| crystal | system | functional | remark | result |
|---|---|---|---|---|
| gaseous Hf(NMe2)2(OH) | name: bis(dimethylamido)(hydroxo)hafnium | binary-encounter-Bethe (BEB) theory on Hartree-Fock orbitals with an ωB97M-V threshold | not checked against measurements; Hartree-Fock's electronic state may differ from DFT's | peak total electron-impact ionisation cross-section 22.0 Å²; electron ionization (EI) cross-section peak energy 75 eV |
| gaseous ZnMeEt | name: ethyl(methyl)zinc | binary-encounter-Bethe (BEB) theory on Hartree-Fock orbitals with an ωB97M-V threshold | not checked against measurements | peak total electron-impact ionisation cross-section 11.7 Å²; electron ionization (EI) cross-section peak energy 76 eV |
| gaseous InF2Br | name: bromodifluoroindium | binary-encounter-Bethe (BEB) theory on Hartree-Fock orbitals with an ωB97M-V threshold | not checked against measurements | peak total electron-impact ionisation cross-section 8.76 Å²; electron ionization (EI) cross-section peak energy 90 eV |
| gaseous Rh(Me-amd)(C2H4)2 | name: (N,N'-dimethylacetamidinato)bis(ethylene)rhodium | binary-encounter-Bethe (BEB) theory on Hartree-Fock orbitals with an ωB97M-V threshold | not checked against measurements; Hartree-Fock's electronic state may differ from DFT's | peak total electron-impact ionisation cross-section 30.6 Å²; electron ionization (EI) cross-section peak energy 77 eV |
| gaseous GeCl(NMe2) | name: chloro(dimethylamido)germanium | binary-encounter-Bethe (BEB) theory on Hartree-Fock orbitals with an ωB97M-V threshold | not checked against measurements | peak total electron-impact ionisation cross-section 14.3 Å²; electron ionization (EI) cross-section peak energy 70 eV |
| gaseous iPrCpH | name: 1-isopropylcyclopentadiene | binary-encounter-Bethe (BEB) theory on Hartree-Fock orbitals with an ωB97M-V threshold | - | peak total electron-impact ionisation cross-section 18.9 Å² |
| gaseous CFClBr | name: bromochlorofluoromethyl radical | binary-encounter-Bethe (BEB) theory on Hartree-Fock orbitals with an ωB97M-V threshold | not checked against measurements | peak total electron-impact ionisation cross-section 9.04 Å²; electron ionization (EI) cross-section peak energy 78 eV |
| gaseous IrCp(OH2) | name: aqua(cyclopentadienyl)iridium | binary-encounter-Bethe (BEB) theory on Hartree-Fock orbitals with an ωB97M-V threshold | not checked against measurements; Hartree-Fock's electronic state may differ from DFT's; a ground state's spin is unsure | peak total electron-impact ionisation cross-section 21.5 Å²; electron ionization (EI) cross-section peak energy 70 eV |